Within PBEsol, Pb4Ga2NbVO12 (I4/mmm) (remark: doubtful: the cell and its end members may not have kept one structure) is found to have an energy of mixing from Pb2GaNbO6 and Pb2GaVO6 in the P4/mmm structure of -0.353 meV/atom.